HfBeSi (Pmmm) by r2SCAN, from the Fermi surface => mean free-carrier plasma frequency ω$_{pl}$ 2.79 eV
Ag$_2$MgSb (I4/mmm, tetragonal) by r2SCAN, from the Fermi surface => mean free-carrier plasma frequency ω$_{pl}$ 5.76 eV
Ga$_8$AuMg$_2$ (P4/mmm, tetragonal) by r2SCAN, from the Fermi surface => mean free-carrier plasma frequency ω$_{pl}$ 7.45 eV
HgTe$_3$ (Im$\bar{3}$m, cubic) by r2SCAN+rVV10, from the Fermi surface => mean free-carrier plasma frequency ω$_{pl}$ 7.32 eV
Cd3In (R-3m) by r2SCAN+rVV10, from the Fermi surface => mean free-carrier plasma frequency ω$_{pl}$ 8.52 eV
Ca$_4$Ba$_3$Li (R$\bar{3}$m, rhombohedral) by r2SCAN, from the Fermi surface => mean free-carrier plasma frequency ω$_{pl}$ 1.81 eV
PdRhLiSb (P4/nmm, tetragonal) by r2SCAN, from the Fermi surface => mean free-carrier plasma frequency ω$_{pl}$ 5.34 eV
Al$_5$Co$_4$Fe$_4$Si$_3$ (P$\bar{4}$3m, cubic) by r2SCAN, from the Fermi surface => mean free-carrier plasma frequency ω$_{pl}$ 3.74 eV
InNi$_2$PaPr (Cmmm, orthorhombic) by r2SCAN, from the Fermi surface => mean free-carrier plasma frequency ω$_{pl}$ 3.11 eV
Bi$_2$Th (P4/nmm, tetragonal) by r2SCAN+rVV10, from the Fermi surface => mean free-carrier plasma frequency ω$_{pl}$ 4.38 eV
Nb2O3F3 (C2/c) by r2SCAN, from the Fermi surface => mean free-carrier plasma frequency ω$_{pl}$ 2.93 eV
In$_6$Cu$_2$O$_5$Br$_5$ (Pmmn, orthorhombic) by r2SCAN, from the Fermi surface => mean free-carrier plasma frequency ω$_{pl}$ 2.62 eV